## CsRbLiGaH6 in P3m1
r²SCAN+SOC results
average volume per atom: 15 Å3/atom

## monoclinic AsBa$_2$In$_2$P$_3$Sr in Cm
r²SCAN results
average volume per atom: 29 Å3/atom